Simulation summary

When AlPt2Ba (No. 194) is calculated with r²SCAN, the ΔHf is -0.95 eV/atom.
We ran r²SCAN on Pb3Zn3V2TeO14 (P321) and found that its incompressibility is 64 GPa.